First-principles data

Crystal	Symmetry	System	Method	Remark	Result
a free-standing (210) film of 8 cation layers cut from antipolar orthorhombic (Pbca) Hf0.5Zr0.5O2	-	indexed on a 10.0 × 5.2 × 5.1 Å cell, Hf and Zr in alternate planes, bare	PBEsol on r2SCAN+rVV10 geometries	not checked against measurements	surface energy γ (mean of both faces) 1.58 J/m²; excess energy over the monoclinic bulk crystal (space group P21/c) 494.2 meV per cation; relative energy of the parent bulk polymorph, referenced to bulk monoclinic P21/c 41.1 meV per cation; magnitude of the vacuum potential step across the slab 0.10 eV
wurtzite GaN (10-10) slab model (space group P63mc, 7 cation layers, no substrate)	-	nothing adsorbed on either face	LDA on r2SCAN+rVV10 geometries	not checked against measurements	surface energy γ (mean of both faces) 1.91 J/m²; excess energy over wurtzite bulk (P63mc) 281.5 meV per cation; magnitude of the vacuum potential step across the slab 0.00 eV
a free-standing (101) film of 7 cation layers cut from non-polar orthorhombic (Pbcn) ZrO2	-	indexed on a 5.0 × 5.6 × 5.2 Å cell, bare	r2SCAN on r2SCAN+rVV10 geometries	not checked against measurements; the Pbcn crystal isn't quite a minimum	surface energy γ (mean of both faces) 1.52 J/m²; excess energy over the monoclinic bulk crystal (space group P21/c) 675.6 meV per cation; magnitude of the vacuum potential step across the slab 0.60 eV
a free-standing (111) film of 5 cation layers cut from monoclinic (P21/c) HfO2	-	with 2 × (O replaced by NH) on each face per 49 Å² cell	r2SCAN+rVV10	not checked against measurements	surface energy γ (mean of both faces, relative to the crystal and free NH3 and H2O at 0 K) 2.35 J/m²; relative energy ΔE with the bulk m-phase (P21/c) and isolated NH3 and H2O at 0 K as reference states 713.7 meV per cation; reaction energy relative to the bare film per O replaced by NH, with NH3 consumed and H2O released (negative if favorable) 0.946 eV
free-standing (01-11) film of 6 cation layers cut from hexagonal (P-3m1) La2O3	-	clean slab, indexed to a 3.9 × 3.9 × 6.1 Å bulk cell	LDA on r2SCAN+rVV10 geometries	not checked against measurements	surface energy γ (mean of both faces) 0.85 J/m²; energy relative to the bulk hexagonal (P-3m1) phase 243.4 meV per cation; magnitude of the vacuum potential step across the slab 0.00 eV
tetragonal niobium trialuminide (NbAl3)	I4/mmm	(101) face, outer planes as cut: Al/Nb/Al/Al at depths of 0.0/0.9/1.8/2.6 Å, axes: 3.8 × 3.8 × 8.6 Å	rev-vdW-DF2	not checked against measurements	surface energy γ (at mid-range chemical potentials) 2.52 J/m²; surface energy γ (Al-poor limit) 2.41 J/m²; surface energy γ (Al-rich limit) 2.63 J/m²
cobalt disilicide (CoSi2)	-	(375) face, unreconstructed fluorite lattice, miscut from (111), terraces capped by a whole Si-Co-Si triple layer, energetically preferred edge in PBEsol with chemical potentials halfway between their limits, 5-coordinate Si as the most undercoordinated atom, 1 additional Si atom per repeat compared with the bulk and terraces	DFT (PBEsol)	not checked against measurements	surface energy γ (chemical potentials midway between the pure elements' limits) 2.00 J/m²
isolated slab of 8 cation layers cleaved from bulk α-Ga2O3 (corundum, R-3c) along the (01-12) plane	-	clean slab, indexed to a 5.0 × 5.0 × 13.4 Å bulk cell	one-shot HSE06 on r2SCAN+rVV10 orbitals and geometries	not checked against measurements	surface energy γ (mean of both faces) 1.39 J/m²; energy relative to the bulk β (C2/m) phase 361.4 meV per cation; energy of the crystal that it was cut from relative to the bulk β (C2/m) phase 72.4 meV per cation